Calculated properties

At the PBEsol on HSE06 geometries level, a lanthanum–oxygen divacancy in hexagonal La2O3 (charge -2, spin 1/2, on the O site with 4 La at a mean 2.39 Å, about Cs symmetry, nucleus: La with 7 O at 2.35 to 2.71 Å, 3.95 Å from the atom with the most spin, mean of 2 alike) (remark: the isotropic part lacks core polarization) shows an isotropic hyperfine constant a_iso of ¹³⁹La of 16.7 MHz and a ¹³⁹La dipolar hyperfine term A_dip (A∥ = A_iso + 2A_dip) of 0.28 MHz.